r²SCAN+rVV10 on r²SCAN geometries predicts that cleavage through a sheet of In on Cu sites in the (111) plane of Cu (space group Fm-3m) (6.03 In per nm² or 1 per 3 primitive cells of the plane, neutral cell, cut between atomic planes 2.06 Å apart) (remark: the same calculation in r2SCAN missed its lab check) has a change in the relaxed work of separation per In atom (its segregation energy from the crystal to the new surface, negative if it embrittles) of -1.29 eV and a relative change in the relaxed work of separation (from the pure crystal's) of -33.3 %.